{"formula": "Zr4GaSi (zirconium gallium silicide)", "case": "thin (101)-oriented layer, about 8 Å thick, orientation given in the ordered crystal's axes, with aluminum in place of the outermost gallium", "xc": "r²SCAN", "work function φ [eV]": 3.51}
{"formula": "PdRb2SSe", "sg": "Imm2", "xc": "r2SCAN+rVV10", "electron effective mass m* [m_e]": 0.73}
{"formula": "VNiGe", "sg": "Pnma", "case": "(001) surface, 10.5 Å film", "xc": "r²SCAN", "density of electronic states g(E) within roughly 0.2 eV on either side of the Fermi level [states/eV per atom]": 0.782}
{"formula": "Pt7Cu4 intermetallic", "sg": "P-1", "case": "(010) surface plane, 9.2 Å slab", "xc": "r²SCAN", "work function φ [eV]": 5.10}
{"formula": "CaMg5Y4 intermetallic", "sg": "P4/mmm", "case": "(110) surface plane, 10.7 Å slab", "xc": "GGA-PBEsol", "density of electronic states g(E) within roughly 0.2 eV on either side of the Fermi level [states/eV per atom]": 1.150}
{"formula": "Nb2IrCo3", "sg": "P63/mmc", "case": "(10-10) surface, 12.3 Å film", "xc": "r²SCAN", "calculated band gap [eV]": 0.00}
{"formula": "BBe2H3O5", "sg": "P1", "case": "nanosheet, 3 layers thick", "xc": "rVV10", "cleavage energy E_cl [J/m²]": 2.96}
{"formula": "FeRu3Zn12 intermetallic", "sg": "Amm2", "xc": "GGA-PBEsol", "ρ_calc [g/cm^3]": 9.035, "mean nearest-neighbor separation [Å]": 2.601, "unit cell dimension a [Å]": 5.237, "length of lattice vector b [Å]": 5.238, "length of lattice vector c [Å]": 15.32, "average distance between Ru and its 12 nearest neighbours [Å]": 2.655}
{"formula": "CaFe2PSi", "case": "thin (100)-oriented layer, ≈8-Å-thick layer", "xc": "HSE", "calculated band gap [eV]": 0.00}
{"formula": "TaCo3", "sg": "P63/mmc", "case": "Rh substituting for Co, 1 in 18", "xc": "SOGGA11", "remark": "doubtful: it includes the strain energy of another functional's geometry", "energy of substitution [eV]": -0.55}
{"formula": "double perovskite Ba2EuNbO6", "sg": "I4/m", "case": "neutral Va_O center (4-fold site), supercell size: 30 atoms", "xc": "r²SCAN", "density of electronic states g(E) within roughly 0.4 eV on either side of the Fermi level [states/eV per atom]": 0.342, "spin polarization around the Fermi energy [%]": 99.69, "cell spin magnetic moment [μB]": 20, "highest spin moment of any atom [μB]": 6.554}
{"formula": "MgCd2Zn3Te6", "sg": "Pm", "case": "Hg substituting for Zn (site 3 of 3), 1 in 12", "xc": "HSE", "energy of substitution [eV]": 0.59}